According to r²SCAN+D4, a neutral As vacancy defect (Vac_{As}) (site 1 of 2) in B4PAs2Sb (R3m) (calculated in a cell of 32 atoms) has a M_tot per cell of 1 Bohr magnetons.